Simulation summary

Q: What does DFT-PBEsol give for the (11-20) surface of Be2Hf [P6/mmm] (5.6 Å film)?
A: The work function is 4.35 eV.

Task: estimate the DFT-r2SCAN result for monoclinic CoSb₂ [P2₁/c, monoclinic].
Answer: volume 20.0 Å³ per atom

Task: estimate the DFT-r2SCAN result for platinum-site palladium (site 2 of 2) in D0a NbPt₃ (1 in 24).
Answer: lattice constant a 4.590 Å, lattice constant b 5.565 Å, lattice constant c 4.895 Å, mean distance from the doped site to its 12 nearest neighbours 2.808 Å and change in volume per atom -0.060 %

Q: What does DFT-PBEsol give for the (001) YbNi₄P₂ surface [P4₂/mnm, tetragonal] (5.3 Å film)?
A: The surface energy is 2.05 J/m².

Task: estimate the r²SCAN+rVV10 result for tantalum-site nickel in TaB₂ [P3̄m1, trigonal] (1 in 18).
Answer: density of states within about 0.4 eV of the Fermi level 0.260 states/eV per atom

Task: estimate the DFT-PBEsol result for arsenic-site cobalt (8-fold site) in NbAs₂ [C2/m, monoclinic] (1 in 24).
Answer: substitution energy 2.76 eV

Q: What does DFT-HSE06 give for lanthanum-site barium in LaNiGa₃ [I4mm, tetragonal] (1 in 5)?
A: The density of states within about 0.4 eV of the Fermi level is 0.391 states/eV per atom.

Task: estimate the DFT-PBEsol result for Mg₃ZnHgSTe₄ [Cm, monoclinic].
Answer: density 4.826 g/cm³, mean distance to the nearest neighbour 2.642 Å, lattice constant a 36.15 Å, lattice constant b 4.405 Å, lattice constant c 7.636 Å and β of the conventional cell 93.95 °